DFT results

At the LDA (CP2K, on a learned potential's structure) level, a (10-15) grain boundary in Ru with a vacancy at the tight site in a 2-fold supercell shows an area-specific resistance of 0.7073 fΩ m².